Computed values

AgGe2Br5 (C2/m) | r²SCAN+rVV10 | theoretical band gap: 2.01 eV